Simulation summary

compound, case, functional, remark, result
"TiN(111) with a full O overlayer on the next-layer N sites, a third of it H-terminated, carrying O-WF5* from WF6 + O-H* → O-WF5* + HF", "reaction WF5* + H2 → WHF4* + HF, slab cell with a surface area of 0.93 nm²", rev-vdW-DF2//r2SCAN+rVV10, not checked against measurements, E_a from the adsorbed state 1.93 eV; energy of the transition state with respect to the separated reactants 1.83 eV; ΔE_rxn (separated reactants → adsorbed products) 1.27 eV; net reaction energy with reactants and products at infinite separation 1.37 eV; energy required to desorb the gaseous product 0.10 eV
amorphous SiO2 with 4.1 OH per nm², "reaction O-[C3H9Si]* + TiI4 → O-TiI3* + [C3H9Si]I at a full inhibitor layer of (dimethylamino)trimethylsilane (bound by SiMe3(NMe2) + H* → SiC3H9* + C2H7N; 2.8 per nm²), 1.45 nm² cell", ωB97M-V//r2SCAN+rVV10, not checked against measurements; one patch of a glass that a learned potential made; the slab has a lower form, energy of the transition state with respect to the separated reactants 1.63 eV; E_a from the adsorbed state 2.18 eV; ΔE_rxn (separated reactants → adsorbed products) 0.03 eV; net reaction energy with reactants and products at infinite separation -0.26 eV
W(110) (clean surface), "reaction [C2H3O2]* + Hf(MeCp)2Me2 → Me* + [C2H3O2]Hf(MeCp)2Me* (Hf(MeCp)2Me2 = dimethylbis(methylcyclopentadienyl)hafnium) at a full inhibitor layer of acetic acid (bound by AcOH → C2H3O2* + ½ H2; 7.4 per nm²), slab cell with a surface area of 1.48 nm²", optB88-vdW//r2SCAN+rVV10, "not checked against measurements; from a constrained structure, not a true saddle", energy of the transition state with respect to the separated reactants 6.55 eV
amorphous HfO2 with 6.7 OH/nm², "tris(methylcyclopentadienyl)yttrium adsorbed on a full inhibitor layer of aniline (bound by aniline + OH* → C6H6N* + H2O; 4.2 per nm²), slab cell with a surface area of 1.19 nm²", r2SCAN+rVV10, one patch of a glass that a learned potential made, "shortest yttrium–hydrogen distance, from the molecule to an inhibitor 3.10 Å; precursor Y height relative to the top of the undisturbed layer (highest heavy atom) 1.7 Å; q_Bader of the adsorbed molecule 0.00 e"